DFT results

crystal  space group  case  theory  result
trigonal BaSi2  P-3m1  -  r2SCAN  shear modulus 42 GPa; tensile modulus 100 GPa
strontium gallate (SrGa2O4)  P21/m  (101)-oriented surface  r2SCAN  specific surface energy 0.92 J/m^2